Simulation summary

Task: estimate the MS1 result for Rb2LaInTe4 (space group P2/m).
Answer: atomic volume 39.7 Å^3/atom

Task: estimate the DFT-HSE06 result for Co2Al2Si (space group P-3m1).
Answer: atomic volume 12.5 Å^3/atom